- 4H-SiC in No. 186, Pt-on-Si substitution (Pt_Si), 4H polytype, charge -1, spin 3/2, on the hexagonal site of Si, about C3v symmetry, nucleus: Si with 4 C at 1.84 to 1.90 Å, 3.09 Å from the atom with the most spin, mean of 6 alike: HSE06 hybrid DFT (remark: the isotropic part lacks core polarization) ²⁹Si a_iso -1.61 MHz, ²⁹Si anisotropic hyperfine parameter b (with A∥ = a + 2b) -0.27 MHz
- c-Si, complex of substitutional Pt and substitutional S (Pt_Si–S_Si), charge 0, spin 1, about C3v symmetry, nucleus: Si with 4 Si at 2.36 Å, 5.94 Å from the atom with the most spin, mean of 6 alike: DD-PBE0 on HSE06 geometries (remark: the ground state is unsure; sensitive to the k-mesh; rough, as it's sensitive to the k-mesh; the isotropic part lacks core polarization) ²⁹Si a_iso -19.3 MHz, ²⁹Si anisotropic hyperfine parameter b (with A∥ = a + 2b) -2.16 MHz
- beta-Si₃N₄ in No. 176, complex of a C-on-N substitution and a Mg-on-Si substitution (C_N–Mg_Si), charge 0, spin 1/2, on the N site with 3 Si at a mean 1.73 Å, about C1 symmetry, nucleus: Si with 4 N at 1.71 to 1.89 Å, 2.68 Å from the atom with the most spin: HSE06 hybrid DFT (remark: the isotropic part lacks core polarization) ²⁹Si a_iso -18.2 MHz, ²⁹Si anisotropic hyperfine parameter b (with A∥ = a + 2b) -2.08 MHz